| crystal | symmetry | functional | remark | ΔE_mix vs. Cm In₄AlP₂As₃ and Cm Ga₄AlP₂As₃ [meV atom⁻¹] |
|---|---|---|---|---|
| ordered In₀.₄Ga₀.₄Al₀.₂P₀.₄As₀.₆ | Cm | LDA | doubtful: it includes the strain energy of another functional's geometry | 9.153 |